The Bi$_{\mathrm{Sb}}^{×}$ defect (site 1 of 2) in Y$_6$As$_2$Sb$_3$Bi [P-1] (36-atom cell) was studied in r²SCAN, where its mean outward shift of the defect site's first shell of neighbours equals 0.027 Å and its largest shift of a host atom equals 0.030 Å. The Mo$_{\mathrm{Pd}}^{×}$ defect (5-fold site) in MoPd$_2$Ge$_3$ [Pmc2$_1$] (24-atom cell) was studied in r²SCAN, where its mean outward shift of the defect site's first shell of neighbours equals 0.018 Å and its largest shift of a host atom equals 0.129 Å. Within GGA-PBEsol, the V$_{\mathrm{Mn}}^{×}$ defect in MnCoGa$_2$ [P4/mmm] (32-atom cell) is found to have a mean outward shift of the defect site's first shell of neighbours of -0.018 Å and a largest shift of a host atom of 0.052 Å. Within r²SCAN, the Rh$_{\mathrm{Pd}}^{×}$ defect (site 2 of 3) in Ca$_4$RhPd$_3$ [P4/mmm] (32-atom cell) is found to have a mean outward shift of the defect site's first shell of neighbours of -0.030 Å and a largest shift of a host atom of 0.030 Å. The Pd$_{\mathrm{Zn}}^{×}$ defect in WPd$_6$Zn [P4/mmm] (32-atom cell) was studied in r²SCAN, where its mean outward shift of the defect site's first shell of neighbours equals 0.025 Å and its largest shift of a host atom equals 0.035 Å. Within r²SCAN, the V$_{\mathrm{Nb}}^{×}$ defect (site 4 of 6) in TaNb$_6$C$_3$N$_4$ [Cm] (42-atom cell) is found to have a mean outward shift of the defect site's first shell of neighbours of 0.160 Å and a largest shift of a host atom of 0.214 Å. The Au$_{\mathrm{V}}^{×}$ defect (site 2 of 3) in V$_5$Au [Cmmm] (24-atom cell) was studied in r²SCAN, where its mean outward shift of the defect site's first shell of neighbours equals 0.040 Å and its largest shift of a host atom equals 0.121 Å. Within r²SCAN, the Ti$_{\mathrm{Sb}}^{×}$ defect in Ti$_4$SiC$_2$Sb [P-6m2] (32-atom cell) is found to have a mean outward shift of the defect site's first shell of neighbours of 0.009 Å and a largest shift of a host atom of 0.055 Å. Within r²SCAN, a neutral Pt vacancy in WPtCu [P4/nmm] (54-atom cell) is found to have a mean outward shift of the defect site's first shell of neighbours of -0.056 Å and a largest shift of a host atom of 0.064 Å. Within r²SCAN, the V$_{\mathrm{Co}}^{×}$ defect (next to 6 Co and 8 Ga) in RhCo$_4$Ga$_5$ [P4/mmm] (40-atom cell) is found to have a mean outward shift of the defect site's first shell of neighbours of -0.018 Å and a largest shift of a host atom of 0.042 Å. The P$_{\mathrm{As}}^{×}$ defect (site 1 of 2) in Sc$_6$As$_3$PS$_2$ [C2/m] (36-atom cell) was studied in r²SCAN, where its mean outward shift of the defect site's first shell of neighbours equals -0.047 Å and its largest shift of a host atom equals 0.058 Å. The In$_{\mathrm{Al}}^{×}$ defect (next to 4 As) in In$_2$Al$_3$PAs$_4$ [I-4m2] (30-atom cell) was studied in r²SCAN, where its mean outward shift of the defect site's first shell of neighbours equals 0.146 Å and its largest shift of a host atom equals 0.146 Å.